Crystal  Space group  Theory  Result
GeHgSe3  C2221, No. 20  r2SCAN+rVV10, averaged at 300 K  mean hole mass 0.77 mₑ
Br6Cs2GePb  Fm-3m, No. 225  r2SCAN+rVV10, averaged at 300 K  mean hole mass 0.12 mₑ
BiLiO2  C2/c, No. 15  r2SCAN, averaged at 300 K  mean hole mass 2.15 mₑ
HfNI  Pmmn  r2SCAN+D4, averaged at 300 K  mean hole mass 0.44 mₑ
Mn2S4Sn  Cmmm, No. 65  r2SCAN+rVV10, averaged at 300 K  mean hole mass 0.66 mₑ
Cs2HgCdCl6  Fm-3m  r2SCAN+rVV10, averaged at 300 K  mean hole mass 0.67 mₑ
N2SrTi  P4/nmm, No. 129  a calculation of effective masses (r2SCAN on HSE06's structure, without spin-orbit coupling)  mean hole mass 0.60 mₑ; density-of-states mass of the electrons 1.08 mₑ; electron mass in the lightest direction 0.22 mₑ; electrons' distance to the next band at their edge 1.63 eV; density-of-states mass of the holes in r2SCAN 1.69 mₑ; hole mass in the lightest direction 0.42 mₑ
Ag2SrSiS4  I-42m  r2SCAN, averaged at 300 K  mean hole mass 0.472 mₑ